Q: What does ωB97M-V//r2SCAN+rVV10 give for the reaction SiH4(g) + Cl* → SiH3* + HCl(g) (exchange with a surface group; the two bonds swap partners) at a surface Ge atom on Cl-covered Ge(110) (1.36 nm² cell) (remark: not checked against measurements; includes the strain of a crowded layer)?
A: The surface reaction barrier from the adsorbed reactant, E<sub>act</sub> is 2.82 eV, the transition-state energy relative to the separated reactants is 2.62 eV and the maximum uphill energy along the full pathway through desorption, from any state to any later one is 2.82 eV.

Task: estimate the RPBE//r2SCAN+rVV10 result for the reaction O-H* + AlMe3 → O-AlMe2* + CH4 (first ligand exchange) on α-quartz SiO2(0001) with 9.7 geminal silanols per nm² (1.44 nm² cell) (remark: r2SCAN+rVV10 missed its lab check on barriers).
Answer: surface reaction barrier from the adsorbed reactant, E<sub>act</sub> 0.37 eV, transition-state energy relative to the separated reactants 0.47 eV, reverse activation energy from the adsorbed products 1.86 eV and maximum uphill energy along the full pathway through desorption, from any state to any later one 0.47 eV

Task: estimate the RPBE//r2SCAN+rVV10 result for the etch step (*N)SiF3 + HF(g) + HF(g) → *NH + HF(g) + SiF4(g) (HF breaking the last Si-N back bond, with a second HF as the proton's relay; once the site has reacted with 2 HF) on (0001) surface of β-Si<sub>3</sub>N<sub>4</sub> terminated by F (6.0 nm⁻²) and NH (6.0 nm⁻²) (1.50 nm² surface cell) (remark: r2SCAN+rVV10 missed its lab check on barriers).
Answer: E(TS) − E(adsorbed reactants) 1.39 eV, transition-state energy relative to the separated reactants 1.08 eV and reverse activation energy relative to the adsorbed products 2.36 eV

Q: What does HSE06-D3(BJ)//r2SCAN+rVV10 with a ωB97M-V cluster correction give for the etch step (*Si)Ge(OH)3 + H2O(g) → *SiH + Ge(OH)4(g) (H2O breaking the last Ge-Si back bond; once the site has reacted with 2 H2O) on H/Si<sub>0.5</sub>Ge<sub>0.5</sub>(100)-(2×1) at a coverage of one H on each dimer atom (Ge center with bond distances of 1.78, 1.79 and 1.80 Å to O and 2.39 Å to Si before reaction, 2.39 Å bond cleaved, 1.22 nm² simulation cell) (remark: r2SCAN+rVV10 missed its lab check on barriers; a lower path may exist; one random arrangement of the alloy)?
A: The E(TS) − E(adsorbed reactants) is 2.12 eV and the transition-state energy relative to the separated reactants is 1.69 eV.

Task: estimate the r2SCAN+rVV10 result for the reaction O-TaCl4* + H2O → O-TaCl3(OH)* + HCl (co-reactant's ligand exchange; following O-H* + TaCl5 → O-TaCl4* + HCl; the grafted Ta is bonded to two O of the surface) on hydroxylated m-HfO<sub>2</sub>(-111) surface with 2.3 nm⁻² terminal and 2.3 nm⁻² bridging OH (1.31 nm² supercell) (remark: this method missed its lab check on barriers; a higher saddle may lie on the way; the barrier may be largely the molecule's release from another site; the products lie above the transition state; the reference surface relaxed to a lower form; the saddle covers only part of the step; the surface rearranged as it relaxed).
Answer: E(TS) − E(adsorbed reactants) 1.19 eV, transition-state energy relative to the separated reactants -0.31 eV and maximum rise in energy from any state to a later one on the full reaction and desorption profile 1.61 eV

Task: estimate the HSE06-D3(BJ)//r2SCAN+rVV10 result for the reaction P(SiH3)3(g) → P(SiH3)2* + SiH3* (dissociative adsorption) at the two atoms of one dimer (bare Si and bare Si) on otherwise passivated Si(001)-(2×1):Cl surface (2.36 nm² supercell) (remark: r2SCAN+rVV10 missed its lab check on barriers).
Answer: E(TS) − E(adsorbed reactants) 0.32 eV, transition-state energy relative to the separated reactants -1.38 eV, E<sub>a</sub>,rev 1.16 eV and overall energy barrier (largest rise from any state to a subsequent one) 0.32 eV

Q: What does r2SCAN+rVV10 give for the ligand transfer F* + Ga(CH3)3 → CH3* + GaF(CH3)2, which hands CH3 to a top In atom (originally bonded to 6 F) on InF<sub>3</sub> (01-12) (1.17 nm² surface cell) (remark: this method missed its lab check on barriers; a higher saddle may lie on the way; a ligand has nearly transferred in the adsorbed state; the barrier may be largely the molecule's release from another site; the saddle may be that of another motion)?
A: The forward activation barrier starting from the adsorbed reactant is 0.82 eV.

Task: estimate the rev-vdW-DF2//r2SCAN+rVV10 result for the ligand transfer F* + TaCl5 → Cl* + TaFCl4, which hands Cl to a top Li atom (originally bonded to 5 F) on LiF(100) (1.18 nm² cell) (remark: r2SCAN+rVV10 missed its lab check on barriers; a higher saddle may lie on the way; a lower path may exist; the saddle may be that of another motion).
Answer: forward activation barrier starting from the adsorbed reactant 0.84 eV, transition-state energy relative to the separated reactants -0.25 eV, reverse activation energy from the adsorbed products 0.51 eV and effective activation energy E<sub>a</sub>,eff (largest uphill climb from any state to a later one, desorption included) 1.18 eV

Q: What does rev-vdW-DF2//r2SCAN+rVV10 give for the reaction PH2* → PH* + H* (decomposition of an adsorbed fragment; the group's H moves to a surface As atom that is three or more bonds from its site) at two bonded surface atoms (In-PH2 and As-H) on otherwise clean InAs(110) (1.57 nm² cell) (remark: r2SCAN+rVV10 missed its lab check on barriers; the surface rearranged as it relaxed)?
A: The energy barrier is 1.34 eV and the E<sub>a</sub>,rev is 0.25 eV.

Task: estimate the rev-vdW-DF2//r2SCAN+rVV10 result for the reaction O-Sn(tBu)(NMe2)2* + H2O → O-Sn(tBu)(NMe2)(OH)* + HNMe2 (co-reactant's ligand exchange; following O-H* + Sn(tBu)(NMe2)3 → O-Sn(tBu)(NMe2)2* + HNMe2; the grafted Sn is bonded to one O and one OH of the surface) on OH-terminated β-Ga<sub>2</sub>O<sub>3</sub>(010) with 5.8 terminal OH/nm² plus 5.8 bridging OH/nm² (1.37 nm² surface cell) (remark: r2SCAN+rVV10 missed its lab check on barriers; a higher saddle may lie on the way; a lower path may exist; the barrier may be largely the molecule's release from another site).
Answer: surface reaction barrier from the adsorbed reactant, E<sub>act</sub> 0.87 eV, transition-state energy relative to the separated reactants 0.19 eV and reverse activation energy from the adsorbed products 0.33 eV

Q: What does ωB97M-V//r2SCAN+rVV10 give for the reaction O-H* + Ta(NMe2)5 → O-Ta(NMe2)4* + HNMe2 (first ligand exchange) on hexagonal La<sub>2</sub>O<sub>3</sub>(0001) hydroxylated to 10.0 OH/nm² (1.20 nm² surface cell) (remark: r2SCAN+rVV10 missed its lab check on barriers)?
A: The surface reaction barrier from the adsorbed reactant, E<sub>act</sub> is 0.35 eV, the transition-state energy relative to the separated reactants is -1.02 eV, the reverse activation energy from the adsorbed products is 1.09 eV and the maximum uphill energy along the full pathway through desorption, from any state to any later one is 0.37 eV.

Task: estimate the HSE06-D3(BJ)//r2SCAN+rVV10 result for the reaction O-H* + O-Al(acac)2* → (O)2Al(acac)* + Hacac (later ligand exchange; following O-H* + Al(acac)3 → O-Al(acac)2* + Hacac; the grafted Al is bonded to one O and two OH of the surface) on hydroxylated α-Al<sub>2</sub>O<sub>3</sub>(0001), with 15.3 bridging OH per nm² (1.37 nm² supercell) (remark: r2SCAN+rVV10 missed its lab check on barriers).
Answer: energy barrier 0.69 eV and reverse activation energy relative to the adsorbed products 0.22 eV

Q: What does RPBE//r2SCAN+rVV10 give for the reaction N-H* + Hf(NEtMe)4 → N-Hf(NEtMe)3* + HNEtMe (first ligand exchange) on TiN(111), with a full layer of NH in the places of the next N (0.93 nm² surface cell) (remark: r2SCAN+rVV10 missed its lab check on barriers; crowded by its periodic images)?
A: The surface reaction barrier from the adsorbed reactant, E<sub>act</sub> is 2.12 eV, the transition-state energy relative to the separated reactants is 2.89 eV and the reverse activation energy from the adsorbed products is -0.32 eV.